DFT results

interstitially incorporated N₂ molecule in amorphous gallium-zinc oxide (Ga:Zn molar ratio of 5:1), Fermi energy at the conduction band edge, relative to gaseous N₂
functional: HISS
remark: a learned potential made the glass; not checked against measurements; without dispersion
s.d. of the q = 0 defect formation energy (DFE) among sites next to voids: 0.34 eV

interstitially incorporated N₂ molecule in amorphous gallium-zinc oxide (Ga:Zn molar ratio of 2:1), Fermi energy at the conduction band edge, relative to gaseous N₂
functional: HISS
remark: a learned potential made the glass; not checked against measurements; without dispersion
s.d. of the q = 0 defect formation energy (DFE) among sites next to voids: 0.38 eV